Computed values

formula, case, method, remark, ¹⁷O C_Q [MHz]
low-density amorphous structure of InGaZnO₄ at 5.53 grams per cubic centimetre, "O atom (bonded to 2 In, 1 Ga and 1 Zn at 1.90 to 2.22 Å), defect-free, quenched sample 6", r2SCAN with semicore states, such values missed their lab check; a learned potential made the glass, 2.86